At the rVV10 level, CI3F3Si [C2/m] (at 1.5 GPa) shows a volume per atom of 24.9 Å³/atom.
According to EV93, Nb5TaC3N3 [P3m1, trigonal] has an electronic density of states near the Fermi level (within about 0.4 eV) of 0.512 states/eV per atom.
At the LDA level, Ba3ZnO4 [Amm2, orthorhombic] shows a conduction-band effective mass of 0.42 mₑ.
At the PBEsol+DMFT level, CrCo2CuN [P4/mmm, tetragonal] shows a maximum dynamically screened moment of a d shell in the paramagnetic state of 1.872 μB, a highest instantaneous on-site magnetic moment of the d electrons of 2.664 μB and a quasiparticle mass renormalization of 2.853.
At the PET-OMat-S (machine-learned potential) level, ScInGe [Cmcm] shows a Voigt–Reuss–Hill shear modulus of 32.00 GPa, a VRH-averaged elastic modulus E of 83.23 GPa, a Poisson's ratio (Voigt–Reuss–Hill average) of 0.301, a polycrystalline P-wave velocity of 4.287 km s⁻¹, a transverse wave speed cT in a polycrystalline solid of 2.289 km s⁻¹ and a θD from the mean sound velocity of 275.6 K.
At the HSE06 level, WAs4 [C2/c] (remark: doubtful: it includes the strain energy of another functional's geometry) shows a formation energy of 0.03 eV atom⁻¹.
According to r2SCAN, CuP2CrSe6 [C2, monoclinic] (remark: doubtful: it includes the strain energy of another functional's geometry) has a formation energy of -0.34 eV atom⁻¹.
According to PBEsol, Zn2Ta3O8 [C2/m] has a volume per atom of 11.9 Å³/atom.
According to PBEsol, PtNi4 [I4/m, tetragonal] (biaxially strained by +2.4% in the (001) plane) has a volume per atom of 11.6 Å³/atom.
At the BEEF-vdW level, Ni5Sn [C2/m, monoclinic] (alternating spin-up and spin-down (010) planes) shows an electronic density of states near the Fermi level (within about 0.4 eV) of 1.474 states/eV per atom and a max. atomic spin moment ms of 0.000 μB.
According to PBEsol, V4Mn [I4/m, tetragonal] has a volume per atom of 12.3 Å³/atom.
According to HSE06, CaMgHg2Zn3S7 [Cm, monoclinic] has a calculated Eg (direct) of 2.395 eV.